According to DFT-PBEsol, MoIrSi in Imma has an electronic density of states near the Fermi level (within about 0.2 eV) of 0.542 states/eV per atom, an orientationally averaged unscreened plasma frequency of 4.330 eV and a bulk resistivity × MFP, directional mean of 11.71 10⁻¹⁶ Ω m².

According to optB88-vdW, ordered Ba<sub>0.5</sub>Sr<sub>0.5</sub>Ge<sub>2</sub>As<sub>2</sub> in P2/m, monoclinic has a cell volume per atom of 26.5 Å^3/atom.

At the DD-r²SCANH level, Na4RaP2 in R-3m shows a calculated lowest direct band-gap energy E<sub>dir</sub> of 1.823 eV.

At the DFT-PBEsol level, Nb<sub>3</sub>Te<sub>4</sub> in P6<sub>3</sub>/m, hexagonal shows an electronic density of states near the Fermi level (within about 0.4 eV) of 0.433 states/eV per atom.

According to r²SCAN+SOC, ordered Ba<sub>0.5</sub>Sr<sub>0.5</sub>CaSi<sub>0.75</sub>Ge<sub>0.25</sub> in I4mm, tetragonal has a directional harmonic mean hole mass ⟨1/m<sub>h</sub>*⟩⁻¹ of 0.380 m0.

According to DFT (r2SCAN), ScY2AlN4 in R-3m has a directional harmonic mean hole mass ⟨1/m<sub>h</sub>*⟩⁻¹ of 0.425 m0.

At the WC level, ordered Cs<sub>0.5</sub>Rb<sub>0.5</sub>CaBi in P4mm, tetragonal shows a CBM effective mass of 0.15 m0.

At the DFT (r2SCAN) level, In<sub>3</sub>Ga<sub>2</sub>As<sub>2</sub>Bi<sub>3</sub> in R3m, rhombohedral (remark: doubtful; metallic, and in good metals electrons carry most of the heat; the lattice part leaves out scattering by electrons, so may be too high) shows a lattice thermal conductivity parallel to c (300 K) of 3.153 W/m·K.

At the MACE-MPA-0 (machine-learned potential) level, NbOs3 in Pm-3m shows a lowest optical phonon frequency at Γ (imaginary shown as negative) of 75.74 cm^-1.

According to DFT-PBEsol, Ca<sub>4</sub>Ni in Pm-3m, cubic has an electrical resistivity at 300 K of 11.5 uOhm cm.

According to DFT-PBEsol, CuZn2Ga in P63/mmc has a B<sub>0</sub> of 98 GPa.

At the BEEF-vdW level, CoPt<sub>5</sub>Fe<sub>2</sub> in I4/mmm, tetragonal shows a calculated energy gap of 0.00 eV.